DFT results

* Ba2LaHfO6 (space group C2/m), Sc_Hf, substitution level 1/4: optB88-vdW density of states within about 0.4 eV of the Fermi level 0.944 states/eV per atom
* Re6Fe6AlGa3 (space group Fmm2): optPBE-vdW (remark: doubtful: it includes the strain energy of another functional's geometry) formation energy 0.11 eV/atom
* Sn3S4Se2 (space group R3), 2D form, 3 layers thick: r2SCAN+D3(BJ) cleavage energy 0.31 J/m2
* RbNaHg2Br6 (space group R-3), (11-20) surface, 14.2 Å film: HSE12s+SOC (remark: doubtful: it includes the strain energy of another functional's geometry) surface energy 0.00 J/m2
* YbHg (space group Pm-3m), neutral Yb_Hg, calculated in a cell of 32 atoms: r2SCAN+D4 (remark: doubtful: the average over energy may be far from the value at the Fermi level itself, and can even change the other way) density of states within about 0.4 eV of the Fermi level 4.956 states/eV per atom
* BeCd2HgTe4 (space group I-42m): HSE06 calculated band gap 1.50 eV
* LaAuZn2Ge (space group I4mm): PBEsol+D3 density of states within about 0.2 eV of the Fermi level 0.415 states/eV per atom
* TaW3N4 (space group Pmm2), Sb_W (site 2 of 3), substitution level 1/12: PBEsol substitution energy 3.50 eV